DFT results

bare (111) face of copper, reaction Ru(EtCp)2 → C14H17Ru* + H* (by C-H scission; Ru(EtCp)2 = bis(ethylcyclopentadienyl)ruthenium) at a full inhibitor layer of (dimethylamino)dimethyl(octyl)silane (bound by SiMe2(nOct)(NMe2) → SiC12H28N* + ½ H2; 1.3 per nm²), 1.48 nm² supercell, gas pressure 10 Pa by transition-state theory on rev-vdW-DF2//r²SCAN+rVV10 (remark: not checked against measurements; an unconfirmed saddle; the inhibitors move aside, over an unknown barrier; with estimated vibrations) => Arrhenius activation energy referenced to the adsorbed state at 250 °C 1.68 eV, log10(k/s⁻¹) from the adsorbed state at 250 °C -2.3, base-10 logarithm of the reverse rate coefficient in s⁻¹ at 250 °C 4.5, log10 of the reaction probability at 250 °C -15.1
amorphous SiO<sub>2</sub> (4.1 OH per nm²) after chemisorption of Mo(PhEt)2 as O-Mo(PhEt)(PhEt·H)* at O-H* sites, with no ligand released, reaction Mo(PhEt)(PhEt·H)* + H2 → MoH(PhEt)(PhEt·H)* + H* (with that H on an atom that held the fragment, and then MoC16H22 leaves to the gas), 1.45 nm² supercell, gas pressure 10 Pa by transition-state theory on rev-vdW-DF2//r²SCAN+rVV10 (remark: not checked against measurements; a lower path may exist; an approximate top, which may be no true saddle; one patch of a glass that a learned potential made; the precursor's own reaction is doubtful; the saddle covers only part of the step; the slab has a lower form) => Arrhenius activation energy referenced to the adsorbed state at 250 °C 0.96 eV, log10(k/s⁻¹) from the adsorbed state at 250 °C 1.8, base-10 logarithm of the reverse rate coefficient in s⁻¹ at 250 °C 5.0, log10 of the reaction probability at 250 °C -11.1
hydroxylated (-111) surface of monoclinic HfO<sub>2</sub> with terminal and bridging OH coverages of 2.3 and 2.3 nm⁻², respectively, reaction Ru(dmbd)(CO)3 → RuC9H10O3* (in which the surface's O-H bond parts; Ru(dmbd)(CO)3 = tricarbonyl(2,3-dimethylbutadiene)ruthenium), 1.31 nm² supercell, gas pressure 10 Pa by transition-state theory on ωB97M-V//r²SCAN+rVV10 (remark: r2SCAN+rVV10 missed its lab check on sticking probabilities) => Arrhenius activation energy referenced to the adsorbed state at 250 °C 0.91 eV, log10(k/s⁻¹) from the adsorbed state at 250 °C 3.0, base-10 logarithm of the reverse rate coefficient in s⁻¹ at 250 °C 6.2, lg(r<sub>f</sub> / s⁻¹) per site, reverse reaction excluded, T = 250 °C -2.1
amorphous Si<sub>3</sub>N<sub>4</sub> film surface with NH<sub>2</sub> and NH site densities of 4.3 and 4.3 nm⁻², respectively, reaction N-H* + HfCl4 → N-HfCl3* + HCl at a full inhibitor layer of phenol (bound by phenol → C6H5O* + H*; 1.7 per nm²), less one molecule per cell,, 1.16 nm² supercell, gas pressure 10 Pa by transition-state theory on r²SCAN+rVV10 (remark: not checked against measurements; its edge-sharing tetrahedra may be unusually reactive; one patch of a glass that a learned potential made; the slab has a lower form; with estimated vibrations) => Arrhenius activation energy referenced to the adsorbed state at 250 °C 0.34 eV, log10 of the pre-exponential factor for the reaction from the adsorbed state in s⁻¹ at 250 °C 13.1, log10(k/s⁻¹) from the adsorbed state at 250 °C 9.8, log10 of the reaction probability at 250 °C 0.0
bare (0001) face of ruthenium, reaction HfCp2Me2 → C12H15Hf* + H* (by C-H scission; HfCp2Me2 = bis(cyclopentadienyl)dimethylhafnium) at a full inhibitor layer of butanethiol (bound by BuSH → C4H9S* + ½ H2; 5.7 per nm²), 1.57 nm² supercell, gas pressure 10 Pa by transition-state theory on optB88-vdW//r²SCAN+rVV10 (remark: not checked against measurements; from a constrained structure, not a true saddle; the inhibitors move aside, over an unknown barrier; with estimated vibrations) => Arrhenius activation energy referenced to the adsorbed state at 250 °C 5.41 eV, log10(k/s⁻¹) from the adsorbed state at 250 °C -41.5, log10 of the reaction probability at 250 °C -53.4
bare (110) face of tungsten, reaction Hf(MeCp)2Me2 → C14H19Hf* + H* (by C-H scission; Hf(MeCp)2Me2 = dimethylbis(methylcyclopentadienyl)hafnium) at a full inhibitor layer of aniline (bound by aniline → C6H6N* + ½ H2; 2.7 per nm²), 1.48 nm² supercell, gas pressure 10 Pa by transition-state theory on r²SCAN+rVV10 (remark: not checked against measurements; with estimated vibrations) => Arrhenius activation energy referenced to the adsorbed state at 250 °C 0.94 eV, log10 of the pre-exponential factor for the reaction from the adsorbed state in s⁻¹ at 250 °C 11.3, log10(k/s⁻¹) from the adsorbed state at 250 °C 2.2, base-10 logarithm of the reverse rate coefficient in s⁻¹ at 250 °C 4.9, log10 of the reaction probability at 250 °C -8.7
clean TiN(100) surface, reaction [C4H10N]* + Mo(CO)6 → [C4H10N]Mo(CO)5* + CO at a full inhibitor layer of butylamine (bound by BuNH2 → C4H10N* + ½ H2; 5.6 per nm²), 1.78 nm² supercell, gas pressure 10 Pa by transition-state theory on rev-vdW-DF2//r²SCAN+rVV10 (remark: not checked against measurements; from a constrained structure, not a true saddle; its electronic state is in doubt; with estimated vibrations) => Arrhenius activation energy referenced to the adsorbed state at 250 °C 4.06 eV, log10(k/s⁻¹) from the adsorbed state at 250 °C -28.5
a-Al<sub>2</sub>O<sub>3</sub> with a surface OH coverage of 7.2 per nm², reaction O-H* + MoO2Cl2 → O-MoO2Cl* + HCl at a full inhibitor layer of (dimethylamino)dimethyl(3,3,3-trifluoropropyl)silane (bound by SiMe2(C2H4CF3)(NMe2) + H* → SiC5H10F3* + C2H7N; 1.8 per nm²), 1.11 nm² supercell, gas pressure 10 Pa by transition-state theory on optB88-vdW//r²SCAN+rVV10 (remark: not checked against measurements; from a constrained structure, not a true saddle; one patch of a glass that a learned potential made; the slab has a lower form; with estimated vibrations) => Arrhenius activation energy referenced to the adsorbed state at 400 °C 0.89 eV, log10(k/s⁻¹) from the adsorbed state at 400 °C 3.9, log10 of the reaction probability at 400 °C -9.4
hydrogen-terminated silicon (110) surface with one H atom on each topmost Si, reaction Si-H* + GeCl4 → Si-Cl* + GeHCl3, 1.25 nm² supercell, gas pressure 10 Pa by transition-state theory on rev-vdW-DF2//r²SCAN+rVV10 (remark: this method missed its lab check on sticking probabilities) => Arrhenius activation energy referenced to the adsorbed state at 250 °C 1.59 eV, log10(k/s⁻¹) from the adsorbed state at 250 °C -3.2, base-10 logarithm of the reverse rate coefficient in s⁻¹ at 250 °C -7.5, log10 of the reaction probability at 250 °C -17.1
wurtzite CoO(0001) with 5.7 bridging OH per nm² (a model of cobalt's native oxide), reaction Ru(tmm)(CO)3 → Ru(tmm)(CO)2* + CO (Ru(tmm)(CO)3 = tricarbonyl(trimethylenemethane)ruthenium) at a full inhibitor layer of 3-hexyne (bound by hexyne + H* → C6H11*; 2.8 per nm²), less one molecule per cell,, 1.40 nm² cell, gas at 10 Pa by transition-state theory on HSE06-D3(BJ)//r²SCAN+rVV10 (remark: not checked against measurements; an unconfirmed saddle; with estimated vibrations) => Arrhenius activation energy referenced to the adsorbed state at 250 °C 2.25 eV, log10(k/s⁻¹) from the adsorbed state at 250 °C -8.6, base-10 logarithm of the reverse rate coefficient in s⁻¹ at 250 °C 2.7, log10 of the reaction probability at 250 °C -20.8
hydrogen-passivated Si<sub>0.5</sub>Ge<sub>0.5</sub>(100)-(2×1) surface with a single H on every dimer atom, reaction Ge-H* + SiCl4 → Ge-Cl* + SiHCl3, 1.22 nm² supercell, gas pressure 10 Pa by transition-state theory on optB88-vdW//r²SCAN+rVV10 (remark: r2SCAN+rVV10 missed its lab check on sticking probabilities; one random arrangement of the alloy) => Arrhenius activation energy referenced to the adsorbed state at 250 °C 1.36 eV, log10(k/s⁻¹) from the adsorbed state at 250 °C -1.0, base-10 logarithm of the reverse rate coefficient in s⁻¹ at 250 °C -1.6, log10 of the reaction probability at 250 °C -13.5
bare (110) face of molybdenum, reaction Mo(cht)(CO)3 → Mo(cht)(CO)2* + CO* (Mo(cht)(CO)3 = tricarbonyl(cycloheptatriene)molybdenum) at a full inhibitor layer of aniline (bound by aniline → C6H6N* + ½ H2; 2.6 per nm²), 1.54 nm² supercell, gas pressure 10 Pa by transition-state theory on rev-vdW-DF2//r²SCAN+rVV10 (remark: not checked against measurements; from a constrained structure, not a true saddle; its electronic state is in doubt; the top is only an upper limit; the top may be a constrained point on the way into the layer; with estimated vibrations) => Arrhenius activation energy referenced to the adsorbed state at 250 °C 2.55 eV, log10(k/s⁻¹) from the adsorbed state at 250 °C -14.9
bare Pt(111), reaction Ru(tmm)(CO)3 → Ru(tmm)(CO)2* + CO* (Ru(tmm)(CO)3 = tricarbonyl(trimethylenemethane)ruthenium) at a full inhibitor layer of 3-hexyne (bound by hexyne → C6H9* + ½ H2; 3.0 per nm²), 1.67 nm² cell, gas at 10 Pa by transition-state theory on r²SCAN+rVV10 (remark: not checked against measurements; a higher saddle may lie on the way; a surface atom is drawn up, over an unknown barrier; an unconfirmed saddle; the inhibitors move aside, over an unknown barrier; with estimated vibrations) => Arrhenius activation energy referenced to the adsorbed state at 250 °C 2.69 eV, log10 of the pre-exponential factor for the reaction from the adsorbed state in s⁻¹ at 250 °C 11.8, log10(k/s⁻¹) from the adsorbed state at 250 °C -14.2, base-10 logarithm of the reverse rate coefficient in s⁻¹ at 250 °C 1.7, lg(r<sub>f</sub> / s⁻¹) per site, reverse reaction excluded, T = 250 °C -22.4
clean NiAl(110) surface, reaction MoO2Cl2 → MoOCl2* + O* at a full inhibitor layer of aniline (bound by aniline → C6H6N* + ½ H2; 4.3 per nm²), 0.92 nm² supercell, gas pressure 10 Pa by transition-state theory on rev-vdW-DF2//r²SCAN+rVV10 (remark: not checked against measurements; from a constrained structure, not a true saddle; the inhibitors move aside, over an unknown barrier; the top may be a constrained point on the way into the layer; with estimated vibrations) => Arrhenius activation energy referenced to the adsorbed state at 400 °C 1.42 eV, log10(k/s⁻¹) from the adsorbed state at 400 °C 1.5, base-10 logarithm of the reverse rate coefficient in s⁻¹ at 400 °C -1.6, log10 of the reaction probability at 400 °C -13.4
OH-terminated a-MoO<sub>3</sub> (4.1 OH/nm²) as a model for molybdenum native oxide, reaction Ru(cymene)(chd) → Ru(cymene)* + chd (Ru(cymene)(chd) = (1,3-cyclohexadiene)(p-cymene)ruthenium), 1.46 nm² supercell, gas pressure 10 Pa by transition-state theory on rev-vdW-DF2//r²SCAN+rVV10 (remark: this method missed its lab check on sticking probabilities; a lower path may exist; an upper limit; from a constrained structure, not a true saddle; its electronic state is in doubt; one patch of a glass that a learned potential made; with estimated vibrations) => Arrhenius activation energy referenced to the adsorbed state at 250 °C 1.69 eV, log10(k/s⁻¹) from the adsorbed state at 250 °C -3.7, log10 of the reaction probability at 250 °C -8.8
hydroxylated m-ZrO<sub>2</sub>(-111) with 4.5 bridging OH/nm², reaction [C2H5O]* + Ru(tmm)(CO)3 → [C2H5O]Ru(tmm)(CO)2* + CO (Ru(tmm)(CO)3 = tricarbonyl(trimethylenemethane)ruthenium) at a full inhibitor layer of ethanol (bound by EtOH + OH* → C2H5O* + H2O; 4.5 per nm²), 1.33 nm² supercell, gas pressure 10 Pa by transition-state theory on r²SCAN+rVV10 (remark: not checked against measurements; an unconfirmed saddle; with estimated vibrations) => Arrhenius activation energy referenced to the adsorbed state at 250 °C 2.35 eV, log10(k/s⁻¹) from the adsorbed state at 250 °C -9.5, base-10 logarithm of the reverse rate coefficient in s⁻¹ at 250 °C 9.1, log10 of the reaction probability at 250 °C -22.5